At the M11-L level, B3NP2 [Imm2, #44] (+1.5% uniaxial strain along [010]) shows a computed lowest direct bandgap of 1.532 eV.

According to DFT (r2SCAN), YAlN2 [P2/m] has a computed lowest direct bandgap of 1.233 eV.

At the DFT (r2SCAN) level, Rb2BaSrSb2 [P-4m2] shows a heat of formation of -0.88 eV atom⁻¹.

According to HSE03, AtSSb [P21/m, #11] has an average electron effective mass of 0.24 m_0.

At the optB86b-vdW level, AgCu2SbTe4 [I-42m, #121] (at 4 GPa) shows a DOS within ~0.2 eV of EF of 0.181 states/eV per atom.

According to PET-OMAD-S (machine-learned potential), Ag2CaTe2 [P-3m1, #164] has a heat of formation of -0.66 eV atom⁻¹.

At the vdW-DF3-opt1 level, C3ClN [P21/m, #11] shows an average electron effective mass of 1.04 m_0.

At the r2SCAN0 level, O4Sn3Zn [Amm2, #38] (-3% biaxial strain in the (001) plane) shows a computed lowest direct bandgap of 3.538 eV.

At the DFT (r2SCAN) level, BaGa2In2 [I4/mmm, #139] (at 2 GPa) shows a lowest ω_opt(Γ) (< 0 if imaginary) of 50.84 cm-1.

At the r2SCAN+rVV10 level, Pd3Rh [I4/mmm, #139] (on the lattice of RhCu3) shows a DOS within ~0.2 eV of EF of 1.497 states/eV per atom and a mean Fermi velocity ⟨vF⟩ of 3.276 10⁵ m/s.

According to PET-OMAD-S+D3(BJ) (machine-learned potential), As6In7Sb [R3m, #160] has a volume per atom of 28.2 Å3/atom.

According to hybrid DFT (HSE06), Au2GeHgS2Te2 [C2, #5] has a heat of formation of -0.17 eV atom⁻¹.

According to DFT (r2SCAN), AlGaIn2Se6 [P1, #1] has a computed band gap of 1.50 eV.

According to DFT (r2SCAN), Lu2Sc4TaO12 [P1] has a density of 6.663 g/cm^3, an average nearest-neighbor distance of 2.042 Å, a unit-cell edge length a of 6.129 Å, a unit cell dimension b of 6.145 Å, a c lattice constant of 6.232 Å and a mean interatomic distance between scandium and its 6 nearest neighbouring atoms of 2.141 Å.

According to DFT (PBEsol), SnGeSi [Imm2] has a heat of formation of 0.09 eV atom⁻¹.

According to DFT-LDA, InZn [C2/m, #12] has a volume per atom of 19.3 Å3/atom.

According to DFT (r2SCAN), InGa3P4 [Pm] (at 1.5 GPa) has a lowest ω_opt(Γ) (< 0 if imaginary) of 59.99 cm-1.

According to B1WC, Na2HgSiS3Se [Cm] (on the lattice of Ag2HgSiS3Se) has a computed band gap of 2.19 eV.

According to hybrid DFT (HSE06), BaPb2SrO4 [P4/mmm] has a computed band gap of 0.91 eV.

At the DFT (r2SCAN) level, GePb2Sn [Pmm2, #25] (at 4.5 GPa) shows a maximum distance from Sn to its first-shell neighbors of 2.805 Å and a relative volume variation of -9.038 %.

At the DFT (PBEsol) level, SbGaSO6 [P312] shows an average electron effective mass of 0.64 m_0.

According to MACE-MPA-0 (machine-learned potential), AgZnSbO4 [I-4] has a lowest ω_opt(Γ) (< 0 if imaginary) of 41.40 cm-1.

At the DFT (PBEsol) level, AlNb3SnV3 [R3, #146] shows a heat of formation of -0.13 eV atom⁻¹.

At the DFT (PBEsol) level, CaMg3Se4 [Pm-3m, #221] shows a heat of formation of -1.41 eV atom⁻¹.